Computed values

Task: estimate the WC result for NaGaGeS$_{4}$ (I$\bar{4}$).
Answer: calculated widest gap near the Fermi level 2.795 eV and calculated gap between filled and empty levels 2.795 eV

Q: What does HSE12s give for a (100)-oriented surface of WTi$_{3}$C$_{4}$ (I4/mmm) (4.3 Å thick film)?
A: The work function is 3.46 eV.

Q: What does GGA-PBEsol give for Se substituting for As (site 5 of 6) in Ga4PAs3 (Pm) (1 in 12) (remark: doubtful)?
A: The substitution energy is 0.38 eV.

Q: What does r2SCAN meta-GGA give for the (010) surface of Ir2Rh3 (P21/m) (5.7 Å film)?
A: The work function is 5.14 eV.